Within GGA-PBEsol, IrCo3Si4 (Pm, monoclinic) is found to have a volume of 12 Å³ per atom.
Within vdW-DF2, CaSrO4 (I422, tetragonal) (+1.5% uniaxial deformation along [001]) is found to have a volume of 14 Å³ per atom.
Within PBE+rVV10L, InVN2Cl2 (Cm, monoclinic) (remark: doubtful) is found to have an electron effective mass of 8.49 electron masses.
Within MACE-MPA-0 (machine-learned potential), SrAl2ZrO6 (R32, rhombohedral) (at 8 gigapascals) is found to have a volume of 10 Å³ per atom.
Ti3Co3Ge2Si (P-62m) (-0.5% biaxial strain in the (0001) plane) was studied in GGA-PBE, where its volume equals 13 Å³ per atom.
Within PET-OMAD-S (machine-learned potential), AuGaNI (R3m) (remark: without LO-TO splitting) is found to have a highest zone-center phonon of 758 cm⁻¹.
Al6P5As (Cm, monoclinic) was studied in GGA-PBEsol (remark: doubtful), where its electron effective mass equals 0.31 electron masses.
In the lab, GaSb (F-43m) shows a bulk modulus of 56.5 GPa. zinc-blende GaSb (F-43m, cubic) was studied in PBE+D3(BJ), where its bulk modulus equals 51 GPa.
Within r²SCAN, MnNiTe2 (P-3m1, trigonal) (remark: doubtful) is found to have a magnetic moment of 0.8 μB per atom.
Within r2SCAN+rVV10, NiAs-type MoN (P6_3/mmc, hexagonal) is found to have a density of states within about 0.2 eV of the Fermi level of 0.442 states/eV per atom and a mean Fermi velocity of 7.309 10⁵ m/s.
Within PBEsol0, HfSnS2Se2 (P3m1) (-4.5% biaxial strain in the (0001) plane, other dimensions held) is found to have a theoretical smallest direct gap of 2.425 eV.
When Pb0.5Sr0.5TiO3 (alloy) is measured, the optical gap is 3.55 eV (film). SrPbTi2O6 (Pmm2, orthorhombic) (under biaxial strain of -2.25% in the (010) plane) was studied in PBE0, where its theoretical band gap equals 3.9 eV.